With transition-state theory on HSE06-D3(BJ)//r²SCAN+rVV10, we obtain for the reaction HfCl4 → HfCl3* + Cl* at a full inhibitor layer of aniline (bound by aniline + OH* → C6H6N* + H2O; 3.6 per nm²) on wurtzite CoO(0001) with 5.7 bridging OH per nm² (a model of native cobalt oxide) (in-plane cell area 1.40 nm², pressure of the gas 10 Pa) (remark: not checked against measurements; from a constrained structure, not a true saddle; other bonds change too; the constraint may raise the top; with estimated vibrations) a log10 of the backward rate constant (s⁻¹) at 250 °C of 3.4.

Calculations on an atomic O adlayer on Si-terminated TiSi(210) (b < c < a) (supercell area of 0.97 nm²) with rev-vdW-DF2 (remark: not checked against measurements) yield an E_form per adsorbate (mean, 1.0 nm⁻², O2(g) reference) of -4.04 eV, an E_form per adsorbate (mean, 4.1 nm⁻², O2(g) reference) of -4.01 eV, an E_form per adsorbate (mean, 6.2 nm⁻², O2(g) reference) of -3.94 eV and an E_form per adsorbate (mean, 8.2 nm⁻², O2(g) reference) of -3.87 eV.

With r²SCAN, we obtain for an O atom (neighbours Ga at 1.85 Å (which has 4 O), Ga at 1.87 Å (4 O), Zn at 2.02 Å (5 O); 2.61 Å from the defect) at interstitial H (charge 0; as H on metal; nearest metals Zn at 1.8 Å, Ga at 2.8 Å, Zn at 2.9 Å, Zn at 3.0 Å and Zn at 3.2 Å) in amorphous In-Ga-Zn oxide (In:Ga:Zn = 1:3:6) (remark: a learned potential made the glass; the structure isn't a minimum in HSE06; this form is never the stable one in HSE06) a ¹⁷O isotropic hyperfine coupling constant of -28.6 MHz, a ¹⁷O HFC tensor principal value of least magnitude of -19.7 MHz, a ¹⁷O hyperfine principal value (intermediate in magnitude) of -19.8 MHz and a ¹⁷O hyperfine principal value (largest in magnitude) of -46.4 MHz.

With HSE06-D3(BJ)//r²SCAN+rVV10, we obtain for the reaction [C2H3O2]* + Mo(CO)6 → [C2H3O2]Mo(CO)5* + CO at a full inhibitor layer of acetic acid (bound by AcOH + OH* → C2H3O2* + H2O; 5.4 per nm²), less one molecule per cell, on amorphous Al2O3 surface with an OH density of 7.2 nm⁻² (surface cell area 1.11 nm²) (remark: not checked against measurements; one patch of a glass that a learned potential made; the reference layer relaxed to a lower form; the slab has a lower form) a transition-state energy relative to the separated reactants of 0.58 eV, an E_a from the adsorbed state of 1.32 eV, a reaction energy from the separated reactants to the adsorbed products of 0.10 eV and a ΔE_r for non-interacting reactants going to non-interacting products of 0.01 eV.

With optB88-vdW//rev-vdW-DF2, we obtain for the reaction Co(tmeda)Cl2* → CoCl2* + tmeda* on Co(0001) (tmeda: tetramethylethylenediamine) (remark: the same calculation in rev-vdW-DF2 missed its lab check; a lower path, on which other bonds change too, may exist; the barrier may be far too high, as the path may not begin at the reactant's lowest pose; it probably has a faster way to split; only an estimate, as no saddle converged) an E_TS relative to the gas-phase reactant of -1.21 eV.

Calculations on an O atom (bonded to 2 In and 2 Zn; 3.59 Å from the defect) at interstitial H (charge -1; as a hydroxyl; nearest metals Zn at 2.3 Å, Zn at 2.5 Å, In at 2.6 Å, In at 2.6 Å and Ga at 3.0 Å) in amorphous InGaZnO4 generated with a cooling rate of 3 K/ps with LAK on r²SCAN geometries (remark: such values missed their lab check; a learned potential made the glass; it may ionize in a larger cell; metals trap two of the electrons, and in HSE06 such forms are almost never as stable as charge +1) yield a ¹⁷O QCC (C_Q) of -2.97 MHz.

Calculations on aqueous C2H5N4⁺ (singlet, protonated at ring N ×2; ligand, in any protonation state: 3-amino-1,2,4-triazole) with ωB97M-V/SMD//B3LYP-D4 with no outer waters yield a most negative donor-atom IAO charge of -0.39 e and a q_IAO(most positive H) of 0.394 e.

Calculations on the gas-phase reaction Ti(NMe2)3(OMe) → Ti(NMe2)2(OMe) + NMe2 with PBE0-D3(BJ) yield a Ti-N bond distance to the departing ligand in the reactant complex of 1.897 Å, a summed Wiberg-Mayer bond order to the departing ligand of 0.97, a k_rel (relaxed force constant) of the bond undergoing dissociation of 307 N/m, a q_Bader(LG), reactant (LG = leaving group) of -0.52 e and a D_e to unrelaxed fragments of 351 kJ mol⁻¹.

With optB88-vdW//rev-vdW-DF2, we obtain for Mo(321) with adsorbed CH3NCH2 (remark: the same calculation in rev-vdW-DF2 missed its lab check) an adsorption energy E_ads (negative = bound) of -2.58 eV and a formation energy relative to CH4(g), NH3(g) and H2(g) of 0.47 eV.

With PBE0-D3(BJ)/SMD//B3LYP-D4, we obtain for the aqueous cleavage of the Ga-O bond of Ga(OH)F(H2O)-OGa(OH)2(H2O) (a cluster model of Ga2O3) by water (3 further explicit waters, in pure water, hydrolysis) (remark: this method missed its lab check; includes the metal's uptake of water; the metal may hold too few waters; forms with a further bridge, which can be much lower, were left out) a Gibbs energy change ΔG for forming the prereaction complex from the separated reactants at 25 °C of -17.1 kJ mol⁻¹, a Gibbs energy of the activated complex for gallium–oxygen bond rupture minus that of the isolated reactants at 25 °C of 14.1 kJ mol⁻¹ and a G_rel of the product complex (25 °C, reference: infinitely separated reactants) of -10.1 kJ mol⁻¹.

Calculations on Ta6 cluster adsorbed on clean MgO(100) (lowest-energy 3D or upright configuration) with r²SCAN+rVV10 yield a shortest Ta-Ta bond length in the cluster of 2.29 Å, a shortest distance to a surface O atom of 2.11 Å, a Bader net charge on the supported cluster (positive = electron-deficient) of -0.09 e, a m_s of the cluster (Hirshfeld, net) of 1.6 μB and an energy to detach the cluster from the support with its shape held frozen (positive if bound) of 5.41 eV.

Calculations on the reaction OH* → H* + O* on Al-terminated RuAl(100) precovered with 20.5 O per nm² (supercell area of 1.07 nm²) with RPBE//rev-vdW-DF2 (remark: not checked against measurements; the surface itself rearranges; the layer rearranges into a higher form than its reference, and a lower one may exist; an adsorbed state may be short-lived; the layer has a lower arrangement that the search missed; may include a further rebuilding of the surface) yield a reaction energy at infinite separation of the adsorbed species of 0.61 eV.

Calculations on Mn on Si's site in zinc-blende SiGe (space group F-43m) (an ordered alloy, in its lowest form at each charge) with DD-r²SCAN (remark: not checked against measurements) yield a principal value of the isotropic elastic dipole tensor, P, for q = -2 and E_F = E_VBM (positive = expansive) of 4.2 eV.

With harmonic transition-state theory on optB88-vdW//rev-vdW-DF2, we obtain for the surface step Ru(C2H5)* + H* → Ru* + C2H6* on the Ru(0001) surface (remark: the same calculation in rev-vdW-DF2 missed its lab check on barriers; only an estimate, as no saddle converged) a log10 of the forward rate constant in s⁻¹ at 200 °C, per site at unit coverages of 5.0, a log10 of the forward rate constant in s⁻¹ at 300 °C, per site at unit coverages of 6.5, a log10 of the forward rate constant in s⁻¹ at 400 °C, per site at unit coverages of 7.6 and a log10(k_rev/s⁻¹) at 300 °C, per site at unit coverages of 8.7.

With HSE06 on r²SCAN geometries, we obtain for an O atom (neighbours Zn at 2.00 Å (which has 4 O), In at 2.05 Å (5 O), In at 2.10 Å (5 O); 2.54 Å from the defect) at an O vacancy holding one H (charge +1; as H on metal; the missing O was bonded to 2 In and 2 Zn; nearest metals Zn at 2.0 Å, Zn at 2.1 Å, In at 2.1 Å, In at 2.4 Å and Zn at 3.4 Å) in a-InZnO (In:Zn = 1:2) (remark: such values missed their lab check; a learned potential made the glass) a ¹⁷O QCC (C_Q) of 5.90 MHz and a η_Q of 0.56.

With transition-state theory on r²SCAN+rVV10, we obtain for the reaction O-H* + RuO4 → O-RuO3(OH)* at a full inhibitor layer of 1,2,4-triazole (bound by triazole + OH* → C2H2N3* + H2O; 3.4 per nm²) on amorphous SiO2 surface with an OH density of 4.1 nm⁻² (in-plane cell area 1.45 nm², pressure of the gas 10 Pa) (remark: not checked against measurements; an unconfirmed saddle; one patch of a glass that a learned potential made; the product can fall back, so it assumes a further step that takes 1 s; the slab has a lower form; with estimated vibrations) a lg(r_net / s⁻¹) per site, competing pathways excluded, T = 150 °C of -27.6, a lg(r_net / s⁻¹) per site, competing pathways excluded, T = 250 °C of -24.6 and a lg(r_net / s⁻¹) per site, competing pathways excluded, T = 350 °C of -22.6.

Calculations on HF on the fluorinated (111) surface of bixbyite Y2O3 carrying 3.1 bridging F atoms per nm² (adsorbed without dissociation, 0.52/nm²) with r²SCAN+rVV10 (remark: at best metastable, as a reacted form is lower in r2SCAN+rVV10) yield an adsorbate charge state from Bader charge analysis (net charge, electron gain negative) of -0.06 e and a vacuum energy level shift on adsorption of 0.14 eV.

With HSE06 on r²SCAN geometries, we obtain for an In atom (bonded to 5 O at 2.05 to 2.24 Å) in amorphous In-Ga-Zn oxide (In:Ga:Zn = 4:2:3) (defect-free, quenched sample 3) (remark: such values missed their lab check, which had only other elements; a learned potential made the glass) an indium-115 quadrupolar coupling C_Q of 246 MHz.

Calculations on the gas-phase dissociative ionization e⁻ + HfMeCl2 → HfCl2 + CH3⁺ + 2 e⁻ with CCSD(T)//ωB97X-D3(BJ) (remark: not checked against measurements; spin-contaminated) yield a thermodynamic threshold (T = 0 K) of 12.84 eV.

Calculations on the etch step (*N)2(*NH)SiF + H2O(g) → (*N)2SiF(OH)···*NH2 (H2O adding across the Si-N back bond (to *NH)) on β-Si3N4(0001) with 6.0 NH2 and 6.0 NH per nm² (1.50 nm² cell) with HSE06-D3(BJ)//r²SCAN+rVV10 (remark: not checked against measurements) yield an adsorption energy of the reactant in the initial state, negative when bound of -0.41 eV and a reaction energy with the separated reactants as the zero of energy of 0.65 eV.

With r²SCAN+rVV10, we obtain for Si2Cl6 adsorbed on bare TiN(100) (coverage 0.86 per nm², intact) (remark: partly dissociated, with a bond stretched by over 18%) an adsorbate charge state from Bader charge analysis (net charge, electron gain negative) of -1.15 e and a work function change upon adsorption of 1.95 eV.

With HSE06 (partly with r²SCAN force constants) + T-matrix and Boltzmann transport, we obtain for O-site As (As_O) in α-Ga2O3 (BTE-RTA, T = 300 K, q = -1, n_def = 1e20 cm⁻³, carrier-phonon scattering not included) (remark: the same calculation in r2SCAN missed its lab check on dopants that give free carriers; the defect's scattering is probably a little low) a ν at 50% cumulative κ_L of 2.6 THz and a MFP at the 50% point of the phonon thermal conductivity accumulation function of 34 nm.

Calculations on Cu1 S2 (space group Pnnm, orthorhombic) with LAK (remark: not checked against measurements) yield a total Fermi surface area, summed over both spins of 24.9 Å⁻², an average Fermi velocity of 5.99 ×10⁵ m/s and a Fermi-level DOS per atom of 0.434 states/(eV atom).

With LDA, we obtain for perovskite-type SrTiO3 (single-domain I4cm film, (001) orientation, biaxial strain of -2%, a ≤ b in pseudocubic notation, fixed cell at 0 K) (remark: the same calculation in r2SCAN+rVV10 missed its lab check; seems to include a switch that may be irreversible; the cell is polar, so this may be a frozen ferroelectric's response; r2SCAN+rVV10 missed a lab check of how strain shifts anatase's soft mode; omits the quantum motion that keeps real SrTiO3 non-polar) a through-thickness polarization induced by a 1 MV/cm field (polarity with the stronger response) of 41.80 μC cm⁻² and a stored energy density U (E = 1 MV/cm, out of plane, softer polarity) of 2.85 J/cm³.